non-crystalline Ga-Zn oxide of metal composition Ga:Zn = 1:2, O atom (neighbours Zn at 1.92 Å (which has 3 O), Zn at 1.93 Å (4 O), Zn at 1.96 Å (4 O), Zn at 2.05 Å (5 O); 3.56 Å from the defect) at an O vacancy (charge +1; the missing O was bonded to 1 Ga and 3 Zn; nearest metals Zn at 2.0 Å, Zn at 2.1 Å, Zn at 2.3 Å, Zn at 3.0 Å and Ga at 3.0 Å)
functional: LAK on r2SCAN geometries
remark: a learned potential made the glass; this form is never the stable one in HSE06
s-orbital spin population in the atom's PAW sphere: 0.004 electrons
atomic p spin population (PAW sphere): 0.046 electrons

a-Si₃N₄ with 4.3 NH₂/nm² and 4.3 NH/nm², Mo(CO)6 adsorbed on a full inhibitor layer of CF3COOH (bound by CF3COOH + NH2* → C2O2F3* + NH3; 3.4 per nm²), supercell area 1.16 nm², p_gas = 10 Pa
functional: transition-state theory on optB88-vdW//r2SCAN+rVV10
remark: not checked against measurements; one patch of a glass that a learned potential made; the slab has a lower form; with estimated vibrations
log10 θ_mol,eq (fractional, non-reactive) at 250 °C: -5.8

interstitial C at the coincidence interface of tetragonal WSi2(110) with N-terminated TiN(111), one solute atom per 0.71 nm², matched at 4:9 surface cells, rotated by 0.2°, TiN strained by 1.2% and 0.4%
functional: RPBE
remark: not checked against measurements; an idealized interface, with no sites tried inside the TiN
segregation energy at the most stable site, relative to an interstitial site in bulk WSi₂ (negative = favourable): -3.48 eV

ZnS [No. 216], intrinsic stacking fault (ISF) on (111), at a hole carrier density nh of 2×10^20 cm^-3
functional: PBEsol on r2SCAN geometries
remark: not checked against measurements
fault energy per unit area: 13.0 mJ/m²

amorphous H₁₂Si₁₀₈ (a-Si:H, 10 at.% H), reaction Si-H + H2O → Si-OH + H2 of one molecule with one Si-H bond, at one 1.5 Å bond picked for a low transition state, with the attacked Si bonded to H at 1.50, Si at 2.30, Si at 2.32 and Si at 2.32 Å, and the leaving H to 1 Si
functional: r2SCAN+rVV10
remark: barely checked against measurements; a learned potential made the glass; probably about 0.2 eV too low, to judge by coupled cluster on molecules
ΔE‡ relative to the molecule's lowest minimum beside the bond: 1.61 eV

gas-phase dissociative ionization e⁻ + Si(OH)(OEt)3 → Si(OH)(OEt)2 + OEt⁺ (rearranged) + 2 e⁻
functional: B2GP-PLYP-D3(BJ)//ωB97X-D3(BJ)
remark: not checked against measurements
0 K thermochemical threshold energy: 11.59 eV

alpha-Al₂O₃, C incorporated on the Al sublattice paired with the O self-interstitial, charge +2, C1 symmetry, atom: the defect's O, with 1 O and 1 C as neighbours
functional: r2SCAN
valence angle ∠(O–O–C): 113 deg

electron-impact ion-pair formation from gas-phase SiH₂(OH) giving SiH(OH)⁺ and H⁻
functional: ωB97M-V//ωB97X-D3(BJ)
remark: not checked against measurements
0 K thermochemical threshold energy: 10.17 eV

non-crystalline In-Ga oxide of metal composition In:Ga = 1:1, Ga atom (bonded to 5 O; 3.86 Å from the defect) at an O vacancy (charge 0; the missing O was bonded to 3 In; nearest metals In at 1.7 Å, In at 1.9 Å, In at 2.6 Å, Ga at 3.4 Å and Ga at 3.5 Å)
functional: r2SCAN
remark: such values missed their lab check; a learned potential made the glass
NQCC C_Q for Ga-71: 18.8 MHz
EFG asymmetry parameter η: 0.49

gas-phase reaction Ca(mmp)2 → Ca(mmp) + mmp, mmp: 1-methoxy-2-methyl-2-propoxo
functional: PBE0-D3(BJ)
shortest Ca-O distance to the leaving ligand in the reactant: 2.129 Å
maximum Ca–O bond distance to the dissociating ligand in the undissociated reactant: 2.386 Å
total Wiberg-Mayer bond order to the leaving ligand: 0.37
atoms-in-molecules (AIM) charge on the leaving ligand in the reactant: -0.81 e
bond snapping energy (electronic, unrelaxed fragments): 471 kJ/mol

Cl-covered Si(001)-2×1, reaction SiH4(g) + Cl* → SiH3* + HCl(g) (exchange with a surface group; the two bonds swap partners) at a surface Ge atom next to Ge, A = 2.36 nm² per surface cell
functional: HSE06-D3(BJ)//r2SCAN+rVV10
remark: not checked against measurements; other bonds change too
energy change on going from the separated reactants to the separated products: 0.08 eV
pre-desorption reaction energy, from separated reactants to adsorbed products: 0.19 eV

the reaction H2* + Cl* → HCl* + H* on Si-terminated TiSi(210) (axes b < c < a)
functional: r2SCAN+rVV10//rev-vdW-DF2
remark: the same calculation in rev-vdW-DF2 missed its lab check
energy barrier measured from the isolated adsorbed reactants: 1.40 eV